Calculated properties

r2SCAN+rVV10 predicts that a Se atom (bonded to 2 H, and to Ni of the surface) of intact adsorbed H2Se on clean (010)-oriented NiSi surface (Pnma convention, b shorter than a and c) (coverage = 0.89/nm2) (remark: the thin slab distorts; the surface is metastable, as it has a lower form; at best metastable, as a reacted form is lower) has a d(Se–H) of 1.48 Å, a bond length between adsorbate Se and surface Ni of 2.42 Å and a height along the surface normal, measured from the adsorbate-free slab's topmost heavy atom of 2.4 Å.